Computed values

Compound & System & Functional & Remark & Al 2p3/2 core-level shift with respect to the substrate line [eV] \\
\hline
clean α-Al$_{2}$O$_{3}$(1$\bar{1}$02) surface & surface Al atom (bonded to 5 O, and to Br of the adsorbate; 0.1 Å below the adsorbate-free surface's top heavy atom) beside reacted HBr (split into Br (on Al) and H (on O)), adsorbed at an areal density of 0.82/nm² & HSE06 ΔSCF on r²SCAN+rVV10 geometries & its lab check passed, but had no case like this; other products may be lower & 0.08 \\
AlN(0001) with 3/4 ML of F (1 ML = one per top-layer Al atom) & surface Al atom (bonded to 3 N, and to C of the adsorbate; 1.6 Å below the adsorbate-free surface's top heavy atom) beside reacted InMe3 (split into C2H6In (on Al and F) and CH3 (on Al)), adsorbed at an areal density of 1.00/nm² & PBEsol ΔSCF on r²SCAN+rVV10 geometries & its lab check passed, but had no case like this; the slab has an unscreened polarization field; the slab's own field lowers the top's lines by roughly 0.55 eV against the substrate's; other products may be lower & -0.85 \\